Calculated properties

Cu2 La2 O5 (P-1, triclinic)
functional: r2SCAN+U
nearest-neighbour Cu–O distance: 1.88 angstrom
nearest-neighbour La–O distance: 2.37 angstrom